Compound	Symmetry	Case	Method	Remark	Result
TaCr2	P6_3/mmc	at 10 GPa	PBE	-	DOS near E_F (about ±0.4 eV) 0.928 states/eV per atom
NbPCl	P-6m2	-	optB88-vdW	-	DOS near E_F (about ±0.4 eV) 0.653 states/eV per atom
Li4Co3NiO8	R-3m	-	WC	-	DOS near E_F (about ±0.4 eV) 0.217 states/eV per atom; spin polarization P close to the Fermi level 64.66 %; largest local magnetic moment (spin contribution) 0.862 μB
NbWCr2N2	P4/nmm	+1.5% biaxial strain in the (100) plane	r²SCAN	-	DOS near E_F (about ±0.4 eV) 0.395 states/eV per atom; E_strain 8.218 meV per atom; average in-plane stress (tensile positive) 7.989 GPa
YB4	P4/mbm	-	LAK	-	DOS near E_F (about ±0.4 eV) 0.103 states/eV per atom
TaMoPt2Se8	P-6m2	-1.6% uniaxial strain along [1-100]	LDA	-	DOS near E_F (about ±0.4 eV) 0.535 states/eV per atom
Mn3S4	Fd-3m	-	PW91	-	DOS near E_F (about ±0.4 eV) 0.644 states/eV per atom; spin polarization P close to the Fermi level 49.14 %; largest local magnetic moment (spin contribution) 3.529 μB
T1-Mo5Si3	-	-	PBE	-	DOS near E_F (about ±0.4 eV) 0.892 states/eV per atom
ordered NiPtGe0.5Si1.5	Pm	-	PBEsol	-	DOS near E_F (about ±0.4 eV) 0.282 states/eV per atom
Cs2ScTa2O8	P4/mmm	-	r²SCAN	doubtful	DOS near E_F (about ±0.4 eV) 0.383 states/eV per atom
PtPdGeSi	Cc	-	PBEsol	-	DOS near E_F (about ±0.4 eV) 0.261 states/eV per atom; relative energy vs. Pm ordering -10.31 meV per atom
Mg2Pt	P6222	-2% biaxial strain in the (10-10) plane	r²SCAN	-	DOS near E_F (about ±0.4 eV) 0.321 states/eV per atom; E_strain 8.092 meV per atom; average in-plane stress (tensile positive) -3.604 GPa
MnFePtNi9	Amm2	+2.4% biaxial strain in the (001) plane, other dimensions held	PBEsol	-	DOS near E_F (about ±0.4 eV) 1.179 states/eV per atom; spin polarization P close to the Fermi level -41.48 %; largest local magnetic moment (spin contribution) 3.355 μB; E_strain 18.07 meV per atom; average in-plane stress (tensile positive) 10.51 GPa
NiO	-	atomically thin sheet	LDA+U	-	DOS near E_F (about ±0.4 eV) 0.481 states/eV per atom; spin polarization P close to the Fermi level -45.96 %; largest local magnetic moment (spin contribution) 1.163 μB
C14 HfAl2	P63/mmc	+2% biaxial strain in the (0001) plane	SCAN	doubtful: the average over energy may be far from the value at the Fermi level itself, and can even change the other way	DOS near E_F (about ±0.4 eV) 0.358 states/eV per atom
VMo2C3	P-6m2	on the lattice of TaMo2C3	PBEsol	-	DOS near E_F (about ±0.4 eV) 0.521 states/eV per atom; largest local magnetic moment (spin contribution) 0.000 μB